First-principles data

[r2SCAN on HSE06 geometries] rutile (TiO2), Pd-on-Ti substitution (PdTi), charge +1, spin 1/2, about C1 symmetry, nucleus: Pd with 6 O at 1.94 to 1.98 Å, part of the defect, 1.94 Å from the atom with the most spin (remark: transition-metal guests' couplings missed their lab check; a lower, rearranged state exists; the orbital term is left out, and may be large): dipolar ¹⁰⁵Pd hyperfine coupling constant T (A∥ = A_iso + 2T) = 8.25 MHz